Relaxed structures from a DFT study of P on As's site at the As core of the Lomer edge dislocation in GaAs (F-43m)

They can include metastable forms and reference structures, such as a clean host or a free molecule. Learned potentials proposed many of the starting structures, and made any amorphous part.

The defect in the dipole's cell (As279Ga280P, charge -2), relaxed in r2SCAN:
560
Lattice="19.9079 -20.1493 -2.0116 19.9108 20.1493 1.9971 0 0 16.0337" pbc="T T T"
Ga 19.945 -18 -0.008
As 22.042 -16.565 -0.01
As 18.084 -16.49 -0.006
Ga 24.434 -12.288 -0.01
Ga 20.45 -12.239 -0.007
Ga 16.545 -12.144 -0.007
Ga 12.631 -11.982 -0.003
As 26.511 -10.895 -0.012
As 18.533 -10.753 -0.007
As 22.462 -10.806 -0.008
As 10.615 -10.675 -0.004
As 14.638 -10.679 -0.005
Ga 8.631 -6.675 -0.003
Ga 12.599 -6.675 -0.005
Ga 16.502 -6.562 -0.006
Ga 20.377 -6.473 -0.008
Ga 24.394 -6.465 -0.009
Ga 28.488 -6.393 -0.01
Ga 32.563 -6.392 -0.011
As 10.614 -5.363 -0.004
As 6.725 -5.224 -0.003
As 14.505 -5.224 -0.005
As 18.36 -5.036 -0.006
As 22.327 -5.026 -0.009
As 26.371 -4.978 -0.007
As 34.673 -4.967 -0.008
As 30.525 -4.876 -0.01
Ga 9.398 -1.238 -0.004
Ga 11.833 -1.238 -0.004
Ga 5.55 -0.821 -0.002
Ga 15.681 -0.821 -0.006
Ga 1.535 -0.738 0
Ga 19.696 -0.738 -0.008
Ga 23.737 -0.697 -0.007
Ga 37.313 -0.693 -0.016
Ga 27.794 -0.628 -0.012
Ga 33.247 -0.625 -0.012
As 19.544 -19.401 1.995
Ga 18.305 -15.082 1.998
Ga 22.258 -15.142 1.994
As 20.338 -13.659 1.997
As 24.346 -13.741 1.993
As 16.475 -13.519 1.997
Ga 18.534 -9.359 1.997
Ga 22.466 -9.36 1.996
Ga 26.506 -9.405 1.993
Ga 10.615 -9.333 2
Ga 14.628 -9.333 1.999
As 8.605 -8.017 2.001
As 12.624 -8.017 1.999
As 16.58 -7.932 1.998
As 20.475 -7.899 1.997
As 24.474 -7.928 1.995
As 28.507 -7.891 1.994
Ga 10.615 -4.03 2
Ga 6.842 -3.862 2.001
Ga 14.389 -3.862 1.999
Ga 18.167 -3.622 1.998
Ga 22.14 -3.592 1.995
Ga 26.238 -3.517 1.997
Ga 34.801 -3.499 1.998
Ga 30.527 -3.368 1.992
As 8.791 -2.513 2
As 12.44 -2.514 2.001
As 5.117 -2.214 2.002
As 16.114 -2.214 1.998
As 20.054 -2.144 1.996
As 24.068 -2.119 1.998
As 36.98 -2.113 1.988
As 28.227 -2.014 1.991
As 32.812 -1.987 2.006
Ga 8.183 1.909 2.001
Ga 13.05 1.909 1.999
Ga 4.053 2.101 2.004
Ga 17.18 2.101 1.997
Ga 21.197 2.148 1.999
Ga 25.11 2.212 1.996
Ga 35.943 2.217 1.994
Ga 32.249 2.64 2.048
Ga 28.801 2.666 2
As 10.617 3.103 2
As 6.241 3.467 2.002
As 14.992 3.467 1.999
As 19.1 3.584 2
As 23.058 3.658 1.996
As 26.775 3.922 2.001
As 34.268 3.916 2
As 30.534 4.265 1.999
Ga 8.602 7.714 2.001
Ga 12.632 7.715 2
Ga 16.707 7.861 2
Ga 20.689 7.912 1.996
Ga 24.594 8.007 1.997
Ga 28.51 8.167 1.993
As 10.617 9.235 2.001
As 14.631 9.255 2.001
As 18.678 9.346 1.997
As 22.607 9.398 1.997
As 26.502 9.47 1.994
Ga 24.639 13.587 1.995
Ga 16.742 13.693 2.002
Ga 20.762 13.678 1.997
As 18.813 15.126 1.999
As 22.78 15.113 1.996
Ga 19.945 -18.001 3.999
As 22.043 -16.565 3.998
As 18.084 -16.491 4.002
Ga 24.435 -12.288 3.998
Ga 20.45 -12.24 4.001
Ga 16.546 -12.144 4.002
Ga 12.631 -11.983 4.003
As 26.511 -10.895 3.997
As 18.533 -10.754 4.001
As 22.462 -10.806 4.001
As 10.615 -10.675 4.005
As 14.638 -10.679 4.003
Ga 8.631 -6.675 4.006
Ga 12.599 -6.675 4.004
Ga 16.502 -6.562 4.003
Ga 20.377 -6.473 4.001
Ga 24.394 -6.465 3.999
Ga 28.488 -6.393 3.998
Ga 32.561 -6.392 3.997
As 10.614 -5.363 4.005
As 6.725 -5.224 4.006
As 14.505 -5.224 4.003
As 18.36 -5.036 4.002
As 22.327 -5.026 3.999
As 26.371 -4.979 4.001
As 34.674 -4.972 3.994
As 30.525 -4.874 3.997
Ga 9.398 -1.238 4.005
Ga 11.833 -1.238 4.005
Ga 5.548 -0.821 4.006
Ga 15.683 -0.82 4.003
Ga 1.531 -0.737 4.008
Ga 19.701 -0.738 4.001
Ga 23.751 -0.697 4.002
Ga 37.301 -0.693 3.992
Ga 27.823 -0.627 3.997
Ga 33.191 -0.548 3.996
As 7.748 0.528 4.006
As 13.483 0.528 4.004
As 3.674 0.697 4.008
As 17.558 0.698 4.001
As 21.598 0.747 4.003
As 25.63 0.838 3.999
As 35.429 0.845 3.996
As 29.348 1.326 4.001
P 31.743 1.355 3.994
Ga 10.617 4.63 4.005
Ga 6.404 4.91 4.006
Ga 14.829 4.91 4.003
Ga 18.883 5.007 4.004
Ga 22.835 5.067 4
Ga 26.679 5.299 4.001
Ga 34.373 5.297 3.996
Ga 30.522 5.571 3.997
As 8.584 6.208 4.005
As 12.65 6.209 4.004
As 16.795 6.408 4.004
As 20.802 6.491 4
As 24.664 6.63 4.001
As 28.514 6.836 3.998
As 32.535 6.832 3.997
Ga 10.617 10.743 4.005
Ga 14.635 10.745 4.005
Ga 18.673 10.792 4.001
Ga 22.606 10.792 4.001
Ga 26.513 10.815 3.999
As 16.664 12.226 4.003
As 24.561 12.217 3.999
As 12.634 12.259 4.005
As 20.664 12.252 4.001
Ga 22.974 16.528 4
Ga 18.999 16.56 4.003
As 21.087 18.006 4.001
Ga 32.25 2.639 5.941
As 19.55 -19.401 6.003
Ga 18.305 -15.083 6.006
Ga 22.258 -15.142 6.002
As 20.338 -13.66 6.006
As 24.346 -13.741 6.002
As 16.47 -13.525 6.002
Ga 18.534 -9.359 6.005
Ga 22.466 -9.36 6.005
Ga 26.506 -9.405 6.001
Ga 10.615 -9.333 6.009
Ga 14.628 -9.334 6.007
As 8.605 -8.018 6.01
As 12.624 -8.017 6.008
As 16.58 -7.933 6.007
As 20.475 -7.899 6.005
As 24.474 -7.928 6.003
As 28.507 -7.891 6.001
Ga 10.615 -4.03 6.009
Ga 6.842 -3.862 6.01
Ga 14.389 -3.862 6.008
Ga 18.167 -3.622 6.006
Ga 22.14 -3.593 6.003
Ga 26.237 -3.517 6.004
Ga 34.801 -3.499 5.989
Ga 30.527 -3.369 6.001
As 8.791 -2.513 6.009
As 12.44 -2.514 6.009
As 5.117 -2.214 6.011
As 16.114 -2.214 6.007
As 20.054 -2.144 6.005
As 24.068 -2.119 6.007
As 36.98 -2.114 5.996
As 28.227 -2.014 6.004
As 32.812 -1.986 5.987
Ga 8.183 1.909 6.01
Ga 13.05 1.909 6.008
Ga 4.054 2.101 6.012
Ga 17.18 2.101 6.005
Ga 21.197 2.147 6.006
Ga 25.11 2.212 6.002
Ga 35.943 2.217 5.998
Ga 28.801 2.666 6.002
As 10.617 3.102 6.009
As 6.242 3.467 6.01
As 14.991 3.467 6.007
As 19.099 3.584 6.008
As 23.058 3.657 6.003
As 26.775 3.922 6
As 34.268 3.915 5.991
As 30.535 4.264 5.996
Ga 8.602 7.714 6.009
Ga 12.632 7.714 6.008
Ga 16.707 7.861 6.008
Ga 20.689 7.912 6.004
Ga 24.594 8.006 6.005
Ga 28.51 8.167 6.004
As 10.617 9.236 6.009
As 14.631 9.255 6.009
As 18.678 9.346 6.005
As 22.607 9.397 6.005
As 26.502 9.47 6.004
Ga 24.639 13.587 6.004
Ga 16.744 13.69 6.007
Ga 20.763 13.678 6.005
As 18.813 15.126 6.007
As 22.781 15.113 6.004
Ga 19.948 -18 8.007
As 22.044 -16.564 8.006
As 18.086 -16.491 8.01
Ga 24.434 -12.288 8.006
Ga 20.45 -12.24 8.01
Ga 16.543 -12.147 8.007
Ga 12.631 -11.984 8.012
As 26.511 -10.895 8.005
As 18.531 -10.756 8.008
As 22.462 -10.806 8.009
As 10.615 -10.677 8.013
As 14.638 -10.68 8.011
Ga 8.631 -6.676 8.014
Ga 12.599 -6.675 8.013
Ga 16.502 -6.562 8.011
Ga 20.377 -6.473 8.009
Ga 24.394 -6.465 8.007
Ga 28.488 -6.393 8.005
Ga 32.563 -6.392 8.004
As 10.614 -5.364 8.013
As 6.725 -5.224 8.014
As 14.505 -5.224 8.012
As 18.36 -5.036 8.01
As 22.327 -5.026 8.008
As 26.371 -4.978 8.009
As 34.673 -4.967 7.995
As 30.526 -4.876 8.004
Ga 9.398 -1.238 8.013
Ga 11.833 -1.238 8.013
Ga 5.55 -0.821 8.015
Ga 15.681 -0.82 8.011
Ga 1.535 -0.737 8.017
Ga 19.696 -0.738 8.009
Ga 23.738 -0.697 8.011
Ga 37.312 -0.694 8.001
Ga 27.796 -0.628 8.006
Ga 33.245 -0.627 8.006
As 7.749 0.528 8.014
As 13.482 0.528 8.012
As 3.677 0.698 8.016
As 17.555 0.698 8.009
As 21.59 0.747 8.011
As 25.611 0.839 8.007
As 35.438 0.84 8.003
As 29.28 1.331 8.008
As 31.77 1.336 7.983
Ga 10.617 4.63 8.013
Ga 6.405 4.91 8.014
Ga 14.829 4.91 8.011
Ga 18.883 5.008 8.012
Ga 22.836 5.067 8.008
Ga 26.682 5.295 8.005
Ga 34.365 5.29 7.996
Ga 30.532 5.562 8.003
As 8.584 6.208 8.013
As 12.649 6.209 8.012
As 16.795 6.408 8.012
As 20.802 6.491 8.008
As 24.667 6.628 8.007
As 28.521 6.826 8.003
As 32.536 6.833 8.004
Ga 10.617 10.743 8.013
Ga 14.635 10.746 8.013
Ga 18.673 10.792 8.009
Ga 22.606 10.792 8.009
Ga 26.513 10.815 8.008
As 16.665 12.226 8.01
As 24.561 12.217 8.008
As 12.634 12.259 8.012
As 20.664 12.252 8.009
Ga 22.974 16.528 8.009
Ga 18.999 16.56 8.01
As 21.087 18.006 8.01
As 19.552 -19.4 10.012
Ga 18.305 -15.083 10.014
Ga 22.259 -15.141 10.011
As 20.338 -13.659 10.014
As 24.346 -13.741 10.01
As 16.475 -13.52 10.014
Ga 18.533 -9.362 10.014
Ga 22.466 -9.36 10.013
Ga 26.506 -9.405 10.009
Ga 10.615 -9.335 10.017
Ga 14.628 -9.334 10.016
As 8.605 -8.019 10.018
As 12.624 -8.019 10.016
As 16.58 -7.933 10.015
As 20.474 -7.9 10.013
As 24.474 -7.927 10.012
As 28.507 -7.891 10.009
Ga 10.615 -4.03 10.017
Ga 6.842 -3.862 10.018
Ga 14.389 -3.862 10.016
Ga 18.166 -3.622 10.015
Ga 22.139 -3.593 10.012
Ga 26.236 -3.518 10.013
Ga 34.812 -3.514 10.006
Ga 30.524 -3.374 10.011
As 8.791 -2.513 10.017
As 12.44 -2.514 10.017
As 5.118 -2.214 10.019
As 16.113 -2.213 10.015
As 20.052 -2.144 10.013
As 24.065 -2.119 10.015
As 36.984 -2.115 10.005
As 28.222 -2.012 10.011
As 32.824 -2.011 10.011
Ga 8.184 1.909 10.018
Ga 13.049 1.91 10.016
Ga 4.055 2.101 10.02
Ga 17.178 2.101 10.014
Ga 21.193 2.148 10.015
Ga 25.104 2.215 10.011
Ga 35.945 2.214 10.007
Ga 28.789 2.667 10.014
Ga 32.26 2.668 9.997
As 10.616 3.103 10.017
As 6.242 3.467 10.019
As 14.99 3.467 10.015
As 19.097 3.585 10.016
As 23.053 3.659 10.012
As 26.767 3.927 10.011
As 34.283 3.927 10.006
As 30.525 4.266 10.009
Ga 8.602 7.714 10.017
Ga 12.632 7.715 10.017
Ga 16.707 7.861 10.016
Ga 20.689 7.912 10.013
Ga 24.595 8.005 10.012
Ga 28.512 8.161 10.008
As 10.617 9.236 10.017
As 14.631 9.255 10.017
As 18.678 9.346 10.013
As 22.608 9.397 10.013
As 26.505 9.466 10.011
Ga 24.639 13.587 10.013
Ga 16.743 13.693 10.012
Ga 20.763 13.678 10.014
As 18.813 15.126 10.015
As 22.781 15.113 10.013
Ga 19.947 -17.999 12.016
As 22.044 -16.564 12.015
As 18.085 -16.491 12.019
Ga 24.434 -12.288 12.015
Ga 20.45 -12.239 12.018
Ga 16.544 -12.147 12.021
Ga 12.631 -11.983 12.021
As 26.511 -10.895 12.013
As 18.531 -10.755 12.019
As 22.462 -10.806 12.018
As 10.615 -10.677 12.022
As 14.638 -10.68 12.02
Ga 8.631 -6.676 12.022
Ga 12.599 -6.675 12.02
Ga 16.502 -6.563 12.019
Ga 20.376 -6.474 12.017
Ga 24.394 -6.465 12.016
Ga 28.487 -6.394 12.015
Ga 32.563 -6.394 12.014
As 10.615 -5.364 12.021
As 6.725 -5.224 12.022
As 14.505 -5.224 12.02
As 18.36 -5.037 12.019
As 22.326 -5.027 12.016
As 26.371 -4.979 12.018
As 34.677 -4.975 12.01
As 30.525 -4.879 12.014
Ga 9.398 -1.238 12.021
Ga 11.833 -1.238 12.021
Ga 5.55 -0.821 12.023
Ga 15.681 -0.82 12.02
Ga 1.537 -0.737 12.025
Ga 19.695 -0.738 12.018
Ga 23.736 -0.696 12.019
Ga 37.315 -0.694 12.009
Ga 27.792 -0.628 12.014
Ga 33.254 -0.624 12.014
As 7.749 0.528 12.022
As 13.482 0.528 12.02
As 3.677 0.698 12.025
As 17.554 0.698 12.018
As 21.589 0.748 12.019
As 25.609 0.84 12.015
As 35.442 0.841 12.013
As 29.281 1.332 12.018
As 31.77 1.336 12.011
Ga 10.617 4.63 12.021
Ga 6.405 4.91 12.023
Ga 14.828 4.91 12.02
Ga 18.882 5.008 12.02
Ga 22.833 5.068 12.017
Ga 26.677 5.298 12.016
Ga 34.372 5.298 12.011
Ga 30.527 5.566 12.014
As 8.584 6.209 12.022
As 12.649 6.209 12.021
As 16.795 6.408 12.021
As 20.8 6.492 12.017
As 24.663 6.631 12.017
As 28.517 6.83 12.015
As 32.535 6.832 12.014
Ga 10.617 10.743 12.021
Ga 14.636 10.746 12.021
Ga 18.673 10.793 12.017
Ga 22.607 10.791 12.018
Ga 26.514 10.812 12.016
As 16.664 12.228 12.017
As 24.563 12.215 12.016
As 12.635 12.259 12.02
As 20.665 12.252 12.018
Ga 22.975 16.528 12.017
Ga 19.002 16.559 12.019
As 21.089 18.006 12.018
As 19.55 -19.4 14.02
Ga 18.304 -15.082 14.023
Ga 22.258 -15.141 14.02
As 20.338 -13.659 14.023
As 24.346 -13.741 14.019
As 16.47 -13.525 14.026
Ga 18.534 -9.359 14.022
Ga 22.466 -9.36 14.022
Ga 26.506 -9.405 14.018
Ga 10.615 -9.333 14.025
Ga 14.628 -9.333 14.024
As 8.605 -8.018 14.026
As 12.624 -8.017 14.025
As 16.58 -7.932 14.024
As 20.475 -7.899 14.022
As 24.474 -7.927 14.02
As 28.507 -7.891 14.019
Ga 10.615 -4.03 14.025
Ga 6.842 -3.862 14.026
Ga 14.389 -3.862 14.024
Ga 18.166 -3.622 14.023
Ga 22.139 -3.593 14.02
Ga 26.236 -3.518 14.021
Ga 34.811 -3.514 14.016
Ga 30.524 -3.373 14.018
As 8.791 -2.513 14.025
As 12.44 -2.514 14.026
As 5.117 -2.214 14.027
As 16.113 -2.214 14.024
As 20.053 -2.144 14.021
As 24.065 -2.119 14.023
As 36.984 -2.115 14.013
As 28.222 -2.012 14.018
As 32.824 -2.01 14.017
Ga 8.184 1.909 14.027
Ga 13.049 1.909 14.025
Ga 4.054 2.101 14.029
Ga 17.178 2.101 14.022
Ga 21.193 2.149 14.024
Ga 25.105 2.215 14.02
Ga 35.945 2.214 14.018
Ga 28.789 2.668 14.022
Ga 32.26 2.668 14.025
As 10.617 3.103 14.026
As 6.242 3.467 14.027
As 14.99 3.467 14.024
As 19.097 3.585 14.025
As 23.053 3.659 14.021
As 26.767 3.928 14.022
As 34.282 3.927 14.017
As 30.525 4.267 14.019
Ga 8.602 7.714 14.026
Ga 12.632 7.715 14.025
Ga 16.707 7.862 14.025
Ga 20.689 7.913 14.022
Ga 24.595 8.005 14.023
Ga 28.512 8.162 14.022
As 10.617 9.236 14.026
As 14.631 9.256 14.026
As 18.677 9.348 14.022
As 22.608 9.397 14.022
As 26.504 9.467 14.021
Ga 24.64 13.587 14.02
Ga 16.746 13.687 14.024
Ga 20.764 13.677 14.022
As 18.814 15.125 14.023
As 22.781 15.113 14.021
As 7.749 0.528 16.031
As 13.482 0.528 16.029
As 3.676 0.698 16.033
As 17.555 0.698 16.026
As 21.59 0.748 16.028
As 25.611 0.839 16.023
As 35.438 0.841 16.023
As 29.281 1.332 16.027
As 31.77 1.337 16.04
Ga 10.617 4.63 16.03
Ga 6.404 4.91 16.031
Ga 14.829 4.91 16.028
Ga 18.884 5.008 16.029
Ga 22.836 5.067 16.025
Ga 26.682 5.295 16.029
Ga 34.365 5.29 16.028
Ga 30.532 5.562 16.025
As 8.584 6.208 16.03
As 12.65 6.209 16.029
As 16.795 6.408 16.03
As 20.802 6.492 16.026
As 24.666 6.629 16.028
As 28.521 6.827 16.027
As 32.536 6.834 16.023
Ga 10.617 10.743 16.03
Ga 14.635 10.746 16.031
Ga 18.672 10.793 16.028
Ga 22.605 10.792 16.026
Ga 26.512 10.815 16.024
As 16.664 12.228 16.03
As 24.561 12.217 16.024
As 12.634 12.259 16.031
As 20.664 12.252 16.027
Ga 22.975 16.527 16.025
Ga 19.002 16.559 16.028
As 21.089 18.006 16.026
